Within r2SCAN, Sc3MnCu2Pb3 [Amm2] (remark: doubtful: it includes the strain energy of another functional's geometry) is found to have a ΔE_mix vs. P-62m ScCuPb and P-62m ScMnPb of -17.78 meV per atom.